First-principles data

r²SCAN on r²SCAN+rVV10 geometries predicts that a surface Mo atom (bonded to 10 Mo, and to 2 C and Ru of the adsorbate; 0.1 Å above the adsorbate-free surface's top heavy atom; one of 2 alike) beside intact adsorbed Ru(EtCp)2 on clean (110) surface of molybdenum (coverage 0.89 per nm²) (remark: partly dissociated, with a bond stretched by over 18%) has a Bader charge on Mo in the ground state of 0.38 e and a Bader charge of Mo with the core hole (hole charge included) of -0.10 e.

transition-state theory on ωB97M-V//r²SCAN+rVV10 gives H2 adsorbed on hydroxylated monoclinic ZrO2(-111), with 4.5 bridging OH per nm², carrying the product of Mo(CO)6 → Mo(CO)5* + CO (1.33 nm² cell, gas at 10 Pa) (remark: not checked against measurements) a log₁₀ of the equilibrium fractional surface coverage of the undissociated molecule at 250 °C, reactions excluded of -7.7.

RPBE-D3//r²SCAN+rVV10 predicts that Ti(NMe2)4 adsorbed on a free monolayer of h-BN (coverage 0.74 per nm², intact) (remark: not checked against measurements) has an E_ad (negative values indicate attraction to the surface) of -0.61 eV.

HISS gives N on O's site in amorphous InGaZnO4 of low density (5.24 g/cm³) (at an O site originally bonded to Ga at 1.87 Å, In at 2.11 Å, In at 2.15 Å, Fermi level at the conduction band minimum, against ½N2 and ½O2) (remark: a learned potential made the glass; not checked against measurements, and a related check on crystals missed; one site in one model) a formation energy in charge state +1 of 6.16 eV and a formation energy in charge state -1 of 3.04 eV.